Computed values

1T-TiTe2 (P-3m1), +3% shear strain between [1-100] and [0001] by r2SCAN-L -> density of states within about 0.2 eV of the Fermi level 0.460 states/eV per atom, mean Fermi velocity 3.676 10⁵ m/s
HfZr3Zn2N2 (Cm) by r2SCAN+SOC -> density of states within about 0.4 eV of the Fermi level 0.408 states/eV per atom
Sc2CdGa (Fm-3m), on the lattice of Sc2ZnGa by r²SCAN -> mean distance to the nearest neighbour 2.884 Å, mean distance from the Cd site to its 8 nearest neighbours 2.884 Å
Nb2Pt (P4/nmm) by HSE -> bulk modulus 215 GPa
Ta2MoIr (P4/mmm) by r2SCAN+rVV10 -> density of states within about 0.2 eV of the Fermi level 0.577 states/eV per atom, mean Fermi velocity 4.985 10⁵ m/s
Bi2In2S5O (P1), -1.5% biaxial strain in the (010) plane by GGA-PBEsol -> static dielectric constant 37.1
Sc3RuLiAg (I4/mmm) by PET-OMat-S (machine-learned potential) -> formation energy -0.30 eV per atom
CuPtAl2 (Pmmm) by mBEEF -> volume 13.5 Å³ per atom